Simulation summary

| compound | system | functional | remark | bond length d(Ir-O) [Å] | smallest bond length d(Ir–Ir) [Å] | length of the longest iridium–iridium bond [Å] | surface–adsorbate Ir–Si bond length [Å] |
|---|---|---|---|---|---|---|---|
| Ir(111), with a quarter layer of O in fcc hollows (2×2) | surface Ir atom (bonded to O and 9 Ir, and to Si of the adsorbate; 1.2 Å below the adsorbate-free surface's top heavy atom) beside intact adsorbed SiHCl3, coverage 0.98 per nm² | r2SCAN+rVV10 | partly dissociated, with a bond stretched by over 18%; at best metastable, as a reacted form is lower | 2.14 | 2.61 | 2.88 | 2.46 |